Computed values

At the r2SCAN+rVV10 level, Pb substituting for In (next to 3 In and 11 Li) in Li5In4 (P-3m1) (1 in 16) shows a DOS within ~0.4 eV of EF of 0.151 states/eV per atom.